Computed values

| Formula | Space group | Case | Functional | Remark | Result |
|---|---|---|---|---|---|
| AlFe₂Sm | Pmma, No. 51 | - | r²SCAN | 4f levels left out | calculated energy gap 0.00 eV |
| LiSbTeO6 | R3 | - | HSE06 | - | calculated energy gap 3.22 eV |
| SnHgK₂Te₄ | I-42m, No. 121 | - | HSE06 | - | calculated smallest direct band-gap energy E_g,dir 1.36 eV; calculated band gap with SOC 0.93 eV |
| NbHf₇O₁₆ | P1, No. 1 | - | r2SCAN0 | - | V/N 11.4 Å^3/atom |
| RhCr₁₂Ba₁₇S₃₆ | P1, No. 1 | - | HSE06 | the magnetic order is undecided | net magnetic moment μ 0.17 μB per atom |
| IrBa₆O₂ | C2/c, No. 15 | (100) slab | RPBE | - | RPBE ΔE_ads(*N) 0.29 eV |
| LuCu2O4 | I41/a | - | r²SCAN | - | calculated smallest direct band-gap energy E_g,dir 0.45 eV |
| CdMg₅S₆ | C2/m, No. 12 | - | the study of doping limits (r2SCAN+rVV10, against HSE06's band edges) | - | CBM energy minus n-type Fermi-level pinning energy 0.62 eV; lowest Fermi level attainable by p-type doping, referenced to the VBM -0.08 eV; minimum of the electron and hole doping limits -0.08 eV |
| NaSbF4 | P21/c | - | r2SCAN+rVV10 | - | bulk modulus K 21 GPa |
| Zn2InSb5 | Cm | (11-1) surface | RPBE | perhaps lowered by a distortion | γ_surf 0.09 J/m^2 |
| Pd4SnAs | Pnma | - | r²SCAN | - | G 36 GPa; E-modulus 101 GPa |
| Be₄CdTe₅ | I-4m2, No. 119 | - | r2SCAN+rVV10 | - | formation energy from the elements -0.44 eV/atom |
| MgSn₇S₈C₈N₈F₈ | Cm, No. 8 | - | HSE06+D3 | - | V/N 18.8 Å^3/atom |
| In₄HgAs₄Se | R3m, No. 160 | - | r2SCAN+rVV10 | - | lowest energy change on exchanging the positions of two dissimilar atoms 0.04 eV |
| BaSr7Cu16Si8Se32 | I222 | - | r2SCANh | - | formation energy from the elements -0.91 eV/atom |
| AlEr₂ | Pnma, No. 62 | (210) slab | r²SCAN | - | γ_surf 1.20 J/m^2 |